Computed values

* hafnium zirconium oxide (HfZrO$_{4}$) [Pc, no. 7], Al$_\text{Hf}$–Ti$_\text{Hf}$ pair, polar orthorhombic phase, Hf and Zr in alternate (001) planes, charge 0, spin 1/2, about C1 symmetry, nucleus: Zr with 7 O at 2.05 to 2.34 Å, 3.57 Å from the atom with the most spin: r2SCAN on HSE06 geometries (remark: a lower, rearranged state exists; the isotropic part is numerically unsure by about 3 MHz; the isotropic part lacks core polarization; in a test radical the isotropic part was over 25% off the all-electron value) isotropic ⁹¹Zr hyperfine coupling a 2.49 MHz